Computed values

1. gaseous InS⁻, singlet, anion of: indium monosulfide: ωB97X-D3(BJ) In Hirshfeld charge -0.21 e, S Hirshfeld charge -0.79 e